Computed values

TiSi (Cmmm), (010) surface, 10.3 Å film / r²SCAN / work function 3.61 eV
Ag2 Se2 Si1 Te1 (Imm2) / PET-MAD-S 1.6 (machine-learned potential) / V/N 26.8 Å3/atom
B2 C1 Co1 Rh1 Y1 (I-4m2) / SevenNet-0 (machine-learned potential) / V/N 11.7 Å3/atom
YSc3Cu4 (P4/mmm), Ti substituting for Sc (site 1 of 3), 1 in 12 / LDA / mean density of states in a window of roughly ±0.4 eV centred on EF 0.909 states/eV per atom
Pt8Al (I4/mmm) / HSE (remark: doubtful: it includes the strain energy of another functional's geometry) / formation energy from the elements -0.40 eV atom⁻¹
Mg2NiIn8 (P4/mmm), neutral C interstitial, 33-atom cell, from the pure elements / LDA (remark: doubtful: it includes the strain energy of another functional's geometry) / E_f 2.81 eV
Hf3ZrS4Se4 (P2/m) / r²SCAN+D3(BJ) / computed width of the largest electronic gap close to EF 0.780 eV / computed energy gap between occupied and unoccupied states 0.780 eV
Nb2Al3 (C2/m) / GGA-PBEsol / mean density of states in a window of roughly ±0.2 eV centred on EF 0.480 states/eV per atom
Cu1 Ga4 Rh3 (C2/m), point defect Mn_Rh (12-fold site), 1 out of 12 / HSE / substitution energy E_sub 1.65 eV
F1 La1 O3 Se1 (P21/m) / GGA-PBEsol / computed Eg 4.10 eV
ordered Ba1.5Sr0.5Si3 (Amm2) / r²SCAN / mean separation ⟨d⟩ between barium and its 7 closest neighbors 3.441 Å
Mg1 N8 Sc6 Sn1 (P-42m), point defect Si_N (next to 1 Mg and 3 Sc), 1 out of 16 / r²SCAN+D3(BJ)-ATM (remark: doubtful: it includes the strain energy of another functional's geometry) / substitution energy E_sub 5.97 eV
TiCrIr6 (P4/mmm), Ru substituting for Ir (site 2 of 2), 1 in 24 / GGA-PBEsol / a-axis lattice constant 5.381 Å / c-axis length 3.795 Å / average distance from the impurity site to the 12 nearest atoms 2.676 Å / relative change in mean atomic volume -0.168 %
Ta2Rh3 (Fdd2), (010) surface, 9.8 Å film / HSE (remark: doubtful: it includes the strain energy of another functional's geometry) / surface energy σ 2.94 J/m^2
Co1 Ir2 Zn1 (P4mm) / GGA-PBEsol / V/N 12.9 Å3/atom
Ir4P3N5 (P1) / r²SCAN (remark: doubtful) / harmonic mean of the directional hole effective masses 0.410 m_e
Fe1 Mn2 (100) surface (C2/m), d_slab = 17.3 Å / BEEF-vdW (remark: doubtful: it includes the strain energy of another functional's geometry) / surface energy σ 3.39 J/m^2
Ge1 N1 Sr2 Zn1 (P-1), neutral point defect Vac_Ge, 30-atom cell, μi = μi(pure element) / vdW-DF-C09 (remark: doubtful: it includes the strain energy of another functional's geometry) / E_f 1.04 eV
As3 Ge1 Ir4 La2 (P-4m2), neutral point defect Vac_La, 30-atom cell, μi = μi(pure element) / r²SCAN+SOC (remark: doubtful: it includes the strain energy of another functional's geometry) / E_f 4.74 eV
Ag1 Ba1 (010) surface (Pnma), d_slab = 7.3 Å / r²SCAN / work function 2.51 eV
rhombohedral ScCuO2, point defect Bi_Cu, 1 out of 7 / GGA-PBEsol / net μ_spin per cell 2 μB
MgRhNiIn (F-43m), (110) surface, 6.6 Å film / HSE / computed Eg 0.00 eV
Al3 Cu4 (R3m), point defect Zn_Al (site 3 of 3), x_Zn = 8.33% / optB88-vdW / mean density of states in a window of roughly ±0.4 eV centred on EF 0.291 states/eV per atom
ordered Sn0.25Ge0.75 (11-20) surface (R-3), d_slab = 10.3 Å / LDA / work function 4.54 eV
Ir1 Ni2 Zn4 (I4/mmm), point defect Ru_Ir, 1 out of 4 / TPSS / mean density of states in a window of roughly ±0.4 eV centred on EF 0.373 states/eV per atom
stannite CZTSe, point defect Re_Cu, 1 out of 8 / GGA-PBEsol (remark: doubtful: the moment doesn't fit the electron count, so bands are partly filled on this k-mesh) / net μ_spin per cell 0.718 μB / maximum local spin moment 0.246 μB
Al3 Hf1 Ti2 Zr1 (Amm2) / TM / computed Eg 0.00 eV
Ba1 In1 Pt2 Sn1 (P21/m) / r²SCAN / formation energy from the elements -0.85 eV atom⁻¹
Sc2Cu2Bi (P4/mbm), (101) surface, 6.7 Å film / HSE / computed Eg 0.00 eV
ε-FeSi-type nickel monosilicide (001) surface, d_slab = 11.2 Å / GGA-PBEsol / mean density of states in a window of roughly ±0.2 eV centred on EF 0.347 states/eV per atom
Rb2AuCuTe2 (C2/m), (100) surface, 8.0 Å film / HSE / ionization potential 4.10 eV
wurtzite cadmium oxide (11-20) surface, d_slab = 7.2 Å / SevenNet-l3i5 (machine-learned potential) / surface energy σ 0.71 J/m^2; vs expt.: CdO (Fm-3m): mean surface energy = 0.5 J/m² (rough surface enthalpy from heat of dissolution of powder, heat of solution calorimetry)